Simulation summary

formula, case, method, remark, "EB(F 1s) (adsorbate-free surface E_vac = 0, calibrated to one experimental line) [eV]"
"fluorinated monoclinic HfO2(-111), with 18.3 F per nm²", "F atom (bonded to C; one of 2 alike) of intact adsorbed CHF3, coverage 0.76 per nm²", HSE06 ΔSCF on r2SCAN+rVV10 geometries, "its lab check passed, but had no case like this; the surface is metastable, as it has a lower form", 694.43